Formula  Functional  Longest O-Si bond length within the adsorbate [Å]
C(CF3)CHC(CF3)OSiO ring adsorbed on Rh(111)  rev-vdW-DF2  1.75